Formula	Symmetry	System	Method	Result
monoclinic ordered Hf0.5Zr0.5O2	Pc	+2.4% uniaxial strain along [010], other dimensions held	GGA-PBEsol	average nearest-neighbor distance 2.068 Å; smallest first-neighbour distance of hafnium 2.045 Å; longest Hf bond length in the first coordination shell 2.288 Å
Si2N2O	Cmc21	+2% biaxial strain in the (100) plane, other dimensions held	GGA-PBEsol	average nearest-neighbor distance 1.680 Å; smallest first-neighbour distance of silicon 1.637 Å; longest Si bond length in the first coordination shell 1.752 Å
AsI3	-	sheet	GGA-PBE	average nearest-neighbor distance 2.894 Å; thickness excluding van der Waals radii 3.366 Å; lattice constant a 7.298 Å; average nearest-neighbor distance at the 6-coordinate As site 2.894 Å
triclinic HfGeZr2O8	P1	+1.5% uniaxial strain along [100], other dimensions held	GGA-PBE	average nearest-neighbor distance 1.969 Å; smallest first-neighbour distance of germanium 1.835 Å; longest Ge bond length in the first coordination shell 1.939 Å
hexagonal ScB5N6	P-6m2	on the lattice of AlB5N6	r2SCAN+D3(BJ)	average nearest-neighbor distance 1.521 Å; average nearest-neighbor distance at the 3-coordinate Sc site 1.521 Å
ScGa3B4O12	R32	on the lattice of YGa3B4O12	GGA-PBE	average nearest-neighbor distance 1.524 Å; average nearest-neighbor distance at the 6-coordinate Sc site 2.293 Å
Mg2Hg2Se3Te	Pm	on the lattice of Cd2Hg2Se3Te	GGA-PBEsol	average nearest-neighbor distance 2.665 Å; average nearest-neighbor distance at the 4-coordinate Mg site 2.665 Å
Mn2CuAl	Pmmm	+1.5% shear strain between [010] and [100]	GGA-PBEsol	average nearest-neighbor distance 2.556 Å; smallest first-neighbour distance of copper 2.549 Å; longest Cu bond length in the first coordination shell 2.679 Å
monoclinic Zr3S2Se4	C2/m	on the lattice of Sn3S2Se4	PBE+D3(BJ)	average nearest-neighbor distance 2.628 Å; average nearest-neighbor distance at the 6-coordinate Zr site 2.659 Å
rhombohedral ordered Sn0.2Si0.3Ge0.5	R3m	+6.75% shear strain between [010] and [001]	GGA-PBEsol	average nearest-neighbor distance 2.440 Å; smallest first-neighbour distance of germanium 2.394 Å; longest Ge bond length in the first coordination shell 2.644 Å
tetragonal KLaSn2O6	P4/mmm	+1.5% biaxial strain in the (001) plane, other dimensions held	GGA-PBE	average nearest-neighbor distance 2.231 Å; smallest first-neighbour distance of tin 2.045 Å; longest Sn bond length in the first coordination shell 2.103 Å
trigonal Sn2GeSe3	P-3m1	+3% biaxial strain in the (10-10) plane, other dimensions held	GGA-PBEsol	average nearest-neighbor distance 2.918 Å; smallest first-neighbour distance of germanium 2.846 Å; longest Ge bond length in the first coordination shell 2.893 Å
monoclinic Sn6C5	C2/m	+4.5% shear strain between [010] and [001]	GGA-PBEsol	average nearest-neighbor distance 2.337 Å; smallest first-neighbour distance of carbon 2.322 Å; longest C bond length in the first coordination shell 2.477 Å
monoclinic ordered Si0.5Ge2.5N4	Pm	+1.6% biaxial strain in the (001) plane, other dimensions held	r²SCAN	average nearest-neighbor distance 1.823 Å; smallest first-neighbour distance of silicon 1.746 Å; longest Si bond length in the first coordination shell 1.804 Å
Pd3Pt5	I4/mmm	on the lattice of Ni5Pd3	GGA-PBE	average nearest-neighbor distance 2.608 Å; average nearest-neighbor distance at the 12-coordinate Pt site 2.622 Å
Al7GaN4P4	Pm	+3% shear strain between [010] and [001]	GGA-PBEsol	average nearest-neighbor distance 2.048 Å; smallest first-neighbour distance of nitrogen 1.923 Å; longest N bond length in the first coordination shell 2.137 Å
hexagonal TlSr2AsCl2	P-6m2	on the lattice of KSr2AsCl2	GGA-PBEsol	average nearest-neighbor distance 3.110 Å; average nearest-neighbor distance at the 6-coordinate Tl site 3.241 Å
tetragonal ordered CuIn0.5Ga0.5Se2	I-4	+3% biaxial strain in the (001) plane, other dimensions held	GGA-PBE	average nearest-neighbor distance 2.522 Å; smallest first-neighbour distance of selenium 2.491 Å; longest Se bond length in the first coordination shell 2.684 Å
diopside (CaMgSi2O6)	C2/c	+1.5% uniaxial strain along [010], other dimensions held	GGA-PBE	average nearest-neighbor distance 1.748 Å; smallest first-neighbour distance of calcium 2.348 Å; longest Ca bond length in the first coordination shell 2.862 Å
tetragonal Ga2NAs	P-4m2	+1.5% shear strain between [001] and [110]	GGA-PBE	average nearest-neighbor distance 2.163 Å; smallest first-neighbour distance of gallium 2.087 Å; longest Ga bond length in the first coordination shell 2.093 Å
cubic Sn4Ge3C	P-43m	+2.4% uniaxial strain along [111], other dimensions held	GGA-PBEsol	average nearest-neighbor distance 2.426 Å; smallest first-neighbour distance of tin 2.299 Å; longest Sn bond length in the first coordination shell 2.316 Å
trigonal Ge2As2Te5	P-3m1	+3% uniaxial strain along [11-20], other dimensions held	rev-vdW-DF2	average nearest-neighbor distance 2.915 Å; smallest first-neighbour distance of germanium 2.960 Å; longest Ge bond length in the first coordination shell 3.018 Å
Bi2Sb4Se3Te6	-	nanosheet, +1% biaxial strain in its plane	GGA-PBE	average nearest-neighbor distance 3.013 Å; thickness excluding van der Waals radii 7.163 Å; smallest first-neighbour distance of selenium 3.052 Å; longest Se bond length in the first coordination shell 3.103 Å
CuAu-I-type GaSb0.5As0.5	-	on the lattice of Al2SbAs	GGA-PBEsol	average nearest-neighbor distance 2.538 Å; average nearest-neighbor distance at the 4-coordinate Ga site 2.567 Å